Calculated properties

Task: estimate the r²SCAN result for Cs2KRbTeSe5 (Cm).
Answer: directional harmonic mean hole mass ⟨1/m_h*⟩⁻¹ 2.005 mₑ and mixing energy relative to Cs2KRbTe6 and Cs2KRbSe6 in the Cm structure -26.29 meV atom⁻¹

Task: estimate the SCAN+rVV10 result for ScMnFe4 (F-43m).
Answer: ΔH_f -0.03 eV atom⁻¹

Task: estimate the rev-vdW-DF2 result for an isolated sheet of BiSnSbTe4 (P2/m) (2L).
Answer: ionization potential 5.01 eV

Q: What does HSE give for Ga3ZnCo4(11-20) surface (R-3m) (film 4.0 angstroms in thickness) (remark: doubtful: the cells may be in different spin or electronic states, so their differences needn't come from the stated change)?
A: The average DOS within approximately ±0.2 eV of the Fermi level is 0.256 states/eV per atom.

Q: What does OFR2 give for a neutral Au interstitial in Sr2AuAl7 (P4mm) (40-atom cell, from the pure elements) (remark: doubtful: it includes the strain energy of another functional's geometry)?
A: The E_form is 1.02 eV.

Q: What does rev-vdW-DF2 give for an isolated sheet of Sn5CdO6 (Pm) (2L) (remark: doubtful)?
A: The ionization potential is 4.21 eV.

Task: estimate the EAM (force field) result for Au2Pd (R-3m).
Answer: mean atomic volume 16.3 Å^3/atom

Task: estimate the HSEsol result for Hf3Zr3TiN8 (R-3m) (remark: doubtful).
Answer: average DOS within approximately ±0.4 eV of the Fermi level 0.158 states/eV per atom